Computed values

Q: What does DFT (r2SCAN) give for a neutral Ti-site vacancy (next to 1 C and 5 N) in Ti4CN3 [#65] (32-atom cell)?
A: The mean outward shift of the defect site's first shell of neighbours is 0.080 Å and the largest shift of a host atom is 0.096 Å.

Task: estimate the DFT (r2SCAN) result for a neutral Si vacancy (site 3 of 8) in GeSi15 [Amm2] (32-atom cell).
Answer: mean outward shift of the defect site's first shell of neighbours -0.075 Å and largest shift of a host atom 0.201 Å

Task: estimate the DFT (PBE) result for a neutral Sn-site vacancy in Mg2SnGeO6 [#146] (40-atom cell).
Answer: mean outward shift of the defect site's first shell of neighbours 0.203 Å and largest shift of a host atom 0.414 Å

Q: What does DFT-LDA give for a neutral Mg vacancy in MgCdTe2 [P3m1] (36-atom cell)?
A: The mean outward shift of the defect site's first shell of neighbours is -0.301 Å and the largest shift of a host atom is 0.330 Å.